Simulation summary

crystal  space group  case  method  remark  result
amorphous Ga-Zn oxide (Ga:Zn = 2:1)  -  Zn atom (with a share of the trapped electrons; neighbours O at 1.90, 1.97 and 2.03 Å; nearest metal Ga at 2.46 Å; 1.51 Å from the defect) at an O vacancy (charge 0; the missing O was bonded to 2 Ga and 1 Zn; nearest metals Zn at 1.5 Å, Ga at 1.6 Å, Ga at 1.8 Å, Ga at 3.1 Å and Ga at 3.3 Å)  r2SCAN  such values missed their lab check; a learned potential made the glass; the sign means little, as η is near 1  quadrupole coupling C_Q of ⁶⁷Zn 15.4 MHz; field-gradient asymmetry η 0.93
OH-covered monoclinic HfO2(-111) (2.3 terminal OH nm⁻², 2.3 bridging OH nm⁻²)  -  band of the rock of CH2 bonded to Al and C (mixed with the Al-C stretch of CH2 bonded to Al and C; the lower in wavenumber of 2 such; one mode per cell) at the reacting site after the step O-H* + AlEt3 → O-AlEt2* + C2H6, in-plane cell area of 1.3 nm²  PBEsol  such values missed their lab check in r2SCAN+rVV10; the product may have lower forms  harmonic wavenumber 534 cm-1
Ge(100)-(2×1):H (one H on each dimer atom) with 0.8 H per nm² replaced by Cl  -  reaction H(surface) + 1/2 Cl2(g) → Cl(surface) + 1/2 H2(g), surface area of 1.28 nm² per cell  RPBE//r2SCAN+rVV10  r2SCAN+rVV10 missed its lab check on metals  mean reaction energy (from zero up to this coverage) -1.43 eV
bare Cu(111)  -  C atom (bonded to 2 C and Co, and to Cu of the surface) of intact adsorbed dicobalt hexacarbonyl tert-butylacetylene, coverage 0.67 per nm²  r2SCAN ΔSCF on r2SCAN+rVV10 geometries  its lab check passed, but had no case like this; partly dissociated, with a bond stretched by over 18%  core-level C 1s binding energy (from the Fermi level, calibrated to one measured line) 283.26 eV
self-supporting (101)-cut sheet of tetragonal anatase (I41/amd) TiO2 made up of 6 layers of cations  -  2×1 in-plane supercell, bare slab, 2 Y replacing Ti plus 1 O vacancy in a 39 Å² cell, dopants in the topmost cation layer  LDA on r2SCAN+rVV10 geometries  not checked against measurements  solution energy (taking up bixbyite Y2O3 and giving off rutile TiO2) 0.747 eV per Y; change on doping in the vacuum-level step (face near the dopants minus far face) -1.21 eV
aqueous cleavage of the Si-O bond of Si(OSiH3)2(O⁻)-OSiH3 (a cluster model of SiO2 in an alkali) by H3PO4  -  explicit solvation by 3 further H2O, 1 mol dm⁻³ etchant, by an associative mechanism  r2SCAN-D4/SMD//B3LYP-D4  this method missed its lab check; the change with temperature is unreliable  log10 of the Eyring rate per bond in s⁻¹ (80 °C, 1 mol/L of etchant) 4.2; log10 of the Eyring rate per bond in s⁻¹ (160 °C, 1 mol/L of etchant) 5.7
alpha-quartz SiO2  P3_221  F-for-O substitution complexed with a Hf-for-Si substitution, total magnetic moment 0 μB for q = +1 and 1 μB for q = 0, metastable configuration at q = +1  r2SCAN  it has rearranged away from the named sites; one charge is never the lowest (negative U); such values missed their lab check  relaxation energy (charge +1, from the geometry of charge 0) 3.60 eV
reaction Ru(dmbd)(CO)3* → Ru(CO)3* + dmbd* on Al-terminated RuAl(100) precovered with 4.3 C2H5 per nm²  -  1.61 nm² cell, dmbd: 2,3-dimethylbutadiene  r2SCAN+rVV10//rev-vdW-DF2  the same calculation in rev-vdW-DF2 missed its lab check on clean surfaces' barriers; a lower path may have been missed; DFT didn't follow the whole path  activation barrier from the adsorbed reactant 1.68 eV; energy of the transition state relative to the gas-phase reactant 1.03 eV
Si(GeH3)(SiH3)2-H + H2O2 reaction (aqueous Si-H oxidation, cluster model of SiGe)  -  microsolvated by 3 additional H2O, c(etchant) = 1 mol/L, oxidation in multiple steps  r2SCAN-D4/SMD//B3LYP-D4  this method missed its lab check  Gibbs energy barrier at 25 °C (largest rise from the reactants or any minimum reached first) 101.1 kJ/mol; log10 of the Eyring rate per bond in s⁻¹ (25 °C, 1 mol/L of etchant) -4.9
o-HfO2(100)/a-Al2O3 heterostructure  -  O atom (bonded to 3 Al at 1.76 to 1.87 Å; 4.9 Å into the amorphous Al2O3 from the interface) in a stack  r2SCAN ΔSCF on HSE06 geometries  atoms' shifts narrowly missed their lab check; one small model of the interface  core-level O 1s binding-energy shift (relative to the mean line inside the amorphous Al2O3) -0.49 eV
dissociation of adsorbed CH3OH into adsorbed CH2OH and H on C6H6-precovered Mo(321) (1.2 C6H6 per nm²)  -  in-plane cell area 1.67 nm²  RPBE//rev-vdW-DF2  -  activation barrier from the adsorbed reactant 0.84 eV; reverse activation barrier from the separately adsorbed products 1.34 eV
amorphous In-Ga-Zn-O (In:Ga:Zn = 3:1:2)  -  O atom (bonded to 3 In and 1 Zn; 2.82 Å from the defect) at an O vacancy (charge +2; the missing O was bonded to 1 In, 2 Ga and 1 Zn; nearest metals Zn at 2.2 Å, Ga at 2.3 Å, Ga at 2.4 Å, In at 2.5 Å and Zn at 3.4 Å)  HSE06 on r2SCAN geometries  such values missed their lab check; a learned potential made the glass  quadrupole coupling C_Q of ¹⁷O -3.23 MHz
interstitial O in amorphous Ga-Zn oxide (Ga:Zn = 1:2)  -  at a site where it rests at charge 0 as a peroxide ion, with O bonded to Ga at 1.89 Å, Zn at 1.98 Å, and O bonded to Zn at 1.96 Å, Zn at 1.98 Å  r2SCAN  a learned potential made the glass; not checked against measurements, and a related check on crystals missed; the RPA puts such levels lower in energy; one site in one model; includes a lasting rearrangement of the glass  transition level below conduction band (0/-2) 1.31 eV
amorphous InGaZnO4 with 6.9 OH per nm²  -  band of the C-C stretch of CH3 bonded to C (the lower in wavenumber of 2 such; 2 modes per cell) at the reacting site before the step O-SiH2(NEt2)* + H2O → O-SiH2(OH)* + HNEt2 (earlier: SiH2(NEt2)2 binds at O-H and loses NEt2 as HNEt2), 1.2 nm² cell  r2SCAN+rVV10  not checked against measurements; one small patch, and a learned potential made the glass  infrared intensity (per cell, field normal to the surface) 20 km/mol
ZrAl3  I4/mmm  D0_23, relaxed (001)[010] shear  r2SCAN  -  strain normal to the plane (at 21% shear strain) 2.4 %; strain normal to the plane (at 23.4% shear strain) 3.1 %; strain normal to the plane (at 24.5% shear strain) 3.5 %; strain normal to the plane (at 24.9% shear strain) 3.7 %
a-Si3N4 with 4.3 NH2 sites/nm² and 4.3 NH sites/nm²  -  band of the antisymmetric N-H stretch of weakly hydrogen-bonded NH2 bonded to Si (one mode per cell) at the reacting site after the step N-H* + Hf(NMe2)4 → N-Hf(NMe2)3* + HNMe2, in-plane cell area of 1.2 nm²  rev-vdW-DF2  such values missed their lab check in r2SCAN+rVV10; one small patch, and a learned potential made the glass; the product may have lower forms  harmonic wavenumber 3450 cm-1
monoclinic ZrO2  P2_1/c  F-for-O substitution complexed with a Ga-for-Zr substitution, charge +1, spin 1/2, on the O site with 3 Zr at a mean 2.09 Å, about C1 symmetry, nucleus: O with 1 Ga at 2.12 Å and 2 Zr at 2.30 to 2.33 Å, with the most spin  HSE06  a lower, rearranged state exists  principal ¹⁷O hyperfine value (smallest in size) 79.9 MHz; principal ¹⁷O hyperfine value (middle in size) 82.2 MHz; principal ¹⁷O hyperfine value (largest in size) -310 MHz; core-polarization part of the isotropic ¹⁷O hyperfine coupling 112 MHz
bare Ir(111) slab  -  O atom (bonded to C; O-C 1.18 Å; one of 4 alike) of intact adsorbed dicobalt hexacarbonyl tert-butylacetylene, areal coverage of 0.63 per square nanometer  r2SCAN on r2SCAN+rVV10 geometries  partly dissociated, with a bond stretched by over 18%; at best metastable, as a reacted form is lower  Bader charge of O (ground state) -1.14 e; Bader charge of O (with the core hole, counting its charge) -0.74 e; adsorbate's gain of Bader electrons with the core hole (which overstates the charge transfer) 0.87; range of the initial-state O 1s shifts over the like atoms (highest less lowest) 0.22 eV
the aqueous cleavage of the Si-N bond of Si(OSiH3)3-NHSiH3 (a cluster model of silicon oxynitride) by H2F3⁻  -  3 further explicit waters, etchant at 1 mol/L, associative path  ωB97M-V/C-PCM//B3LYP-D4  this method missed its lab check  Gibbs energy of the reactant complex relative to the separated reactants (25 °C) 33.1 kJ/mol; Gibbs energy of the first transition state relative to the separated reactants (Si-F forms and 2 H transfers, 25 °C) 63.2 kJ/mol; Gibbs energy of the first intermediate relative to the separated reactants (adduct, 25 °C) 38.7 kJ/mol; Gibbs energy of the second transition state relative to the separated reactants (H transfer, 25 °C) 61.2 kJ/mol; Gibbs energy of the second intermediate relative to the separated reactants (adduct, 25 °C) 13.6 kJ/mol; Gibbs energy of the third transition state relative to the separated reactants (Si-N breaks, 25 °C) 25.8 kJ/mol
interstitial O in amorphous In-Ga-Zn oxide (In:Ga:Zn = 3:1:1)  -  -  HSE06 (relaxed in HSE06)  a learned potential made the glass; not checked against measurements; it may sooner change its charge at most sites; a lower hop is often missed  standard deviation over sites of the lowest single-hop barrier (charge -2, the spare oxide ion moves on) 0.36 eV; standard deviation over sites of the lowest single-hop barrier (charge 0, the O-O bond passes to another pair of O) 0.23 eV
the reaction CH3N(CH2)CH2* → CH3N(CH)CH2* + H* on Pt(111)  -  -  harmonic transition-state theory on rev-vdW-DF2  this method missed its lab check on barriers  log10 of the forward rate constant in s⁻¹ (200 °C) 7.0; log10 of the forward rate constant in s⁻¹ (300 °C) 8.3; log10 of the forward rate constant in s⁻¹ (400 °C) 9.2; log10 of the backward rate constant in s⁻¹ (300 °C, per site at unit coverages) 5.2
HfHCl2 adsorbed on HfN(100) exposing both Hf and N atoms  -  -  optB88-vdW//rev-vdW-DF2  the same calculation in rev-vdW-DF2 missed its lab check  formation energy (against Hf(s), HCl(g) and H2(g)) -5.26 eV
the reaction Al(C2H5)2(hfac)* → Al(C2H5)2* + hfac* on Al/Cu-terminated θ-CuAl2(101)  -  hfac: hexafluoroacetylacetonate  harmonic transition-state theory on r2SCAN+rVV10//rev-vdW-DF2  the same calculation in rev-vdW-DF2 missed its lab check on barriers; the path may rise further; only an estimate, as no saddle converged  log10 of the forward rate constant in s⁻¹ (200 °C) 2.9; log10 of the forward rate constant in s⁻¹ (300 °C) 4.7; log10 of the forward rate constant in s⁻¹ (400 °C) 6.0; log10 of the reaction probability per collision from the gas (300 °C) 0.0
diamond cubic Si  -  substitutional As dopant complexed with a substitutional S dopant, charge 0, spin 1/2, about Cs symmetry, nucleus: As with 3 Si at 2.37 Å, part of the defect, 4.01 Å from the atom with the most spin  HSE06  the cell is far too small for this state  quadrupole coupling eQVzz/h of ⁷⁵As -105 MHz; field-gradient asymmetry η 0.01; net spin on the atom (in its Voronoi cell) 0.007 electrons; net s spin on the atom (in its PAW sphere) 0.005 electrons; net p spin on the atom (in its PAW sphere) -0.001 electrons
unpassivated (110) face of rutile-structured SnO2  -  ordered monolayer of the phosphonic acid C10H6F17O3P (R-PO(OH)2 → RPO3H* + H*, R = 1H,1H,2H,2H-perfluorodecyl, H* on a surface anion), areal density 3.11 nm⁻², 2-molecule supercell  BEEF-vdW on rev-vdW-DF2 geometries  this kind of calculation missed its lab check; sensitive to the slab's thickness; such changes were mostly too negative; a proton has passed between the heads, so the equation gives their average form  change in work function on coating (the step in the vacuum level, with no band bending) -0.10 eV
zinc-blende GaAs  F-43m  Si on Ga's site next to a vacancy of Ga, charge -1, spin 1/2, about C1 symmetry  PBEsol on HSE06 geometries  -  net spin on all the As atoms 0.82 electrons; net spin on all the Ga atoms 0.18 electrons; net spin on all the Si atoms 0.00 electrons
amorphous phase of LaAlO3  -  reaction La-O + H2 → La-H + H-O of one molecule with one La-O bond, one La–O bond (2.4 Å, chosen for a low saddle-point energy), La under attack 7-fold coordinated by O, leaving O shared by 1 Al and 2 La at 102° and 125° to the bond  r2SCAN+rVV10  barely checked against measurements; a learned potential made the glass; probably about 0.2 eV too low, to judge by coupled cluster on molecules; the search is unsure in glasses with a metal  transition-state energy (relative to the free gas and the empty glass) 0.38 eV; activation barrier (from the molecule's lowest state beside the bond) 0.10 eV
4H-SiC  P6_3mc  Si on the C site complexed with O at an interstitial site, at the k site of the C sublattice, magnetization 0 μB (charge state +2) and 1 μB (charge state +1), metastable geometry in charge state +2  HSE06  one charge is never the lowest (negative U); such values missed their lab check  relaxation energy (charge +2, from the geometry of charge +1) 1.32 eV; Huang Rhys factor (charge +2, from the geometry of charge +1) 31; effective phonon energy (charge +2, along the +2/+1 configuration coordinate) 40 meV; relaxation energy (charge +1, from the geometry of charge +2) 1.06 eV; Huang Rhys factor (charge +1, from the geometry of charge +2) 27; effective phonon energy (charge +1, along the +2/+1 configuration coordinate) 37 meV
amorphous In-Ga-O with In:Ga = 1:1  -  O atom (bonded to 2 In and 1 Ga; 2.29 Å from the defect) at an O vacancy holding two H (charge +2; as one H on metal and a hydroxyl; the missing O was bonded to 3 Ga; nearest metals Ga at 1.9 Å, Ga at 2.0 Å, Ga at 2.4 Å, In at 3.3 Å and Ga at 3.3 Å)  r2SCAN  not checked against measurements; a learned potential made the glass; without the cell's charged background, about 0.2 eV higher per unit of positive charge; with the core hole its sign may differ  initial-state O 1s binding-energy shift (relative to its element's mean in the defect-free film) -0.10 eV; initial-state O 1s binding-energy shift (relative to the same atom without the defect) 0.26 eV
wurtzite ZnO  -  Na-for-Zn substitution complexed with a missing O atom, charge 0, spin 1/2, about Cs symmetry, nucleus: O with 4 Zn at 1.94 to 2.00 Å, 1.94 Å from the atom with the most spin, mean of 2 alike  HSE06  this charge is never the stable one  net p spin on the atom (in its PAW sphere) 0.017 electrons
reaction Al(CH3CH(CH2)CH3)3(g) + 1/2 [CoCl2]2(g) → Co(s) + Al(CH3CH(CH2)CH3)Cl2(g) + 2 CH3C(CH2)CH3(g) + H2(g)  -  -  RPBE//rev-vdW-DF2  this method missed its lab check, putting depositions too far uphill  electronic reaction energy -1.65 eV; reaction free energy with each gas at 1 bar (200 °C) -3.61 eV; reaction free energy with each gas at 1 bar (300 °C) -3.96 eV; reaction free energy with each gas at 1 bar (400 °C) -4.31 eV
Ga2O3 (amorphous)  -  O atom (neighbours Ga at 1.88 Å (which has 5 O), Ga at 1.91 Å (6 O), Ga at 1.93 Å (4 O), Ga at 2.32 Å (5 O); 2.46 Å from the defect) at interstitial H (charge -1; as H on metal; nearest metals Ga at 1.6 Å, Ga at 2.8 Å, Ga at 2.9 Å, Ga at 3.0 Å and Ga at 3.2 Å)  r2SCAN  such values missed their lab check; a learned potential made the glass; usually not the lowest form at this charge  quadrupole coupling C_Q of ¹⁷O 2.13 MHz; field-gradient asymmetry η 0.80